First-principles data

YInSe3 (R3c, No. 161)
functional: DFT (PBEsol)
bulk modulus: 62 GPa

Mg4Cd4S4Te3Se (I4/mmm)
functional: PET-MAD-S 1.6 (machine-learned potential)
bulk modulus: 64 GPa

Ru2Co5 (R-3m, No. 166)
functional: PET-OMat-S (machine-learned potential)
bulk modulus: 210 GPa

BaSc2As2 (I4/mmm, No. 139)
functional: PET-OMat-S (machine-learned potential)
bulk modulus: 39 GPa

BeZnSn2As4 (I-4, No. 82)
functional: PET-MAD-S 1.6 (machine-learned potential)
bulk modulus: 61 GPa

WPt12Cu3 (P4/mmm, No. 123)
functional: MACE-MPA-0 (machine-learned potential)
bulk modulus: 230 GPa

Ta2WMo2 (Fmm2, No. 42)
functional: EAM (force field)
bulk modulus: 246 GPa

Mg2NiSi (P63/mmc, No. 194)
functional: PET-OMat-S (machine-learned potential)
bulk modulus: 79 GPa